At the r2SCAN+rVV10 level, the Mn$_{V}$ defect in hexagonal vanadium nitride (VN) (space group P6$_3$/mmc) (substitution level 1/18) (remark: doubtful) shows a D(E) averaged from about 0.4 eV below to about 0.4 eV above E$_F$ of 0.488 states/eV per atom. According to PBE, the V$_{Zr}$[0] defect in tetragonal hafnium zirconium titanium nitride (HfZr$_2$TiN$_4$) (space group P4/mmm) (32-atom supercell) has a D(E) averaged from about 0.4 eV below to about 0.4 eV above E$_F$ of 0.377 states/eV per atom. At the LDA level, monoclinic Ir$_3$Al$_4$ intermetallic (space group C2/m) shows a D(E) averaged from about 0.4 eV below to about 0.4 eV above E$_F$ of 0.481 states/eV per atom. At the LDA level, Cu4TiP2As2 (space group P4/mmm) shows a D(E) averaged from about 0.4 eV below to about 0.4 eV above E$_F$ of 0.554 states/eV per atom. According to PBE+D2, Si4GeC3 (space group P-43m) (remark: doubtful) has a D(E) averaged from about 0.4 eV below to about 0.4 eV above E$_F$ of 0.117 states/eV per atom. According to PBEsol, CoAl3 (space group Pm-3m) has a D(E) averaged from about 0.4 eV below to about 0.4 eV above E$_F$ of 0.407 states/eV per atom. At the GFN1-xTB (tight binding) level, As substituting for Ge (next to 3 Ge and 1 Si) in Ge3Si2C (space group P3m1) (1 in 12) shows a D(E) averaged from about 0.4 eV below to about 0.4 eV above E$_F$ of 0.175 states/eV per atom. According to r2SCAN+D3(BJ), tetragonal lithium silicide (Li$_3$Si$_2$) (space group P4/mbm) (remark: doubtful) has a D(E) averaged from about 0.4 eV below to about 0.4 eV above E$_F$ of 0.152 states/eV per atom. According to r2SCAN, the Pt$_{Fe}$ defect in cubic Co$_4$Al$_3$Fe intermetallic (space group Im$\bar{3}$m) (substitution level 1/4) has a D(E) averaged from about 0.4 eV below to about 0.4 eV above E$_F$ of 0.407 states/eV per atom, a degree of spin polarisation around E$_F$ of 28.41 %, a cell spin magnetic moment of 18.24 μ_B and a maximum local spin moment of 2.865 μ_B. According to SCAN, cubic Hf$_4$C$_3$N (space group Pm$\bar{3}$m) has a D(E) averaged from about 0.4 eV below to about 0.4 eV above E$_F$ of 0.180 states/eV per atom. According to PBE, the O$_{N}$ defect (next to 3 Nb and 3 V) in trigonal tantalum niobium vanadium nitride (TaNbVN$_3$) (space group P3m1) (16.7% O doping) has a D(E) averaged from about 0.4 eV below to about 0.4 eV above E$_F$ of 0.275 states/eV per atom, a degree of spin polarisation around E$_F$ of 32.24 %, a cell spin magnetic moment of 0.632 μ_B and a maximum local spin moment of 0.548 μ_B. According to PBE, the O$_{P}$ defect in hexagonal niobium phosphide (NbP) (space group P6$_3$/mmc) (5.56% O doping) has a D(E) averaged from about 0.4 eV below to about 0.4 eV above E$_F$ of 0.406 states/eV per atom. At the LDA level, the V$_{Si}$[0] defect in monoclinic Ti$_3$MoSi$_2$C$_6$ (space group C2) (36-atom supercell) (remark: doubtful: the average over energy may be far from the value at the Fermi level itself, and can even change the other way) shows a D(E) averaged from about 0.4 eV below to about 0.4 eV above E$_F$ of 0.301 states/eV per atom. At the PBE level, monoclinic HfZr$_7$C$_6$N$_2$ (space group C2/m) shows a D(E) averaged from about 0.4 eV below to about 0.4 eV above E$_F$ of 0.197 states/eV per atom. At the LDA level, the Pb$_{Al}$ defect (site 1 of 5) in trigonal WMoAl$_{10}$ intermetallic (space group P312) (3.33% Pb doping) shows a D(E) averaged from about 0.4 eV below to about 0.4 eV above E$_F$ of 0.215 states/eV per atom. According to r2SCAN, the Ag$_{Pt}$ defect in L12 PtNi$_3$ (25% Ag doping) has a D(E) averaged from about 0.4 eV below to about 0.4 eV above E$_F$ of 1.131 states/eV per atom, a degree of spin polarisation around E$_F$ of -72.00 %, a cell spin magnetic moment of 10.52 μ_B and a maximum local spin moment of 0.852 μ_B.